Mn substituting for Si at the (110) twin boundary in MnP-type NiSi, 1.47 solute atoms per nm²
functional: PBEsol + Landauer transport
remark: the same calculation in r2SCAN missed its lab check on pure metals' clean boundaries; what a magnetic solute adds depends strongly on the functional; may not be converged
specific resistance added to the clean boundary's: 0.17 fΩ m²
specific resistance: 1.31 fΩ m²
mean electron reflection probability: 44.8 %
Landauer conductance per area: 0.3407 ×10¹⁵ S/m²

C atom occupying a grain-boundary interstice in hcp Ru, asymmetric 22° boundary, (10 -9 -1 7)/(5 -11 6 7), site ranked 31 of 101 from the most stable by a learned potential, 0.84 solute atoms per nm²
functional: PBEsol + Landauer transport
remark: the same calculation in r2SCAN missed its lab check on pure metals' clean boundaries; the solute changed the boundary's structure
specific resistance added to the clean boundary's: -0.015 fΩ m²
specific resistance: 0.652 fΩ m²
mean electron reflection probability (incident from the (10 -9 -1 7) grain): 50.2 %
mean electron reflection probability (incident from the (5 -11 6 7) grain): 51.4 %
Landauer conductance per area: 0.7782 ×10¹⁵ S/m²

silicon at a Σ5 (001) twist boundary in body-centered cubic molybdenum, substituting for Mo, 1.01 solute atoms per nm²
functional: LAK + Landauer transport
remark: the same calculation in r2SCAN missed its lab check on pure metals' clean boundaries; may not be converged
specific resistance added to the clean boundary's: 0.030 fΩ m²
specific resistance: 1.22 fΩ m²
mean electron reflection probability: 59.3 %
Landauer conductance per area: 0.4869 ×10¹⁵ S/m²

chlorine on the Ru sublattice at the Σ3 (112)[1-10] symmetric tilt grain boundary in RuAl with the CsCl structure, 2.29 solute atoms per nm²
functional: LAK + Landauer transport
remark: the same calculation in r2SCAN missed its lab check on pure metals' clean boundaries; may not be converged
specific resistance added to the clean boundary's: 0.897 fΩ m²
specific resistance: 1.59 fΩ m²
mean electron reflection probability: 68.5 %
Landauer conductance per area: 0.4299 ×10¹⁵ S/m²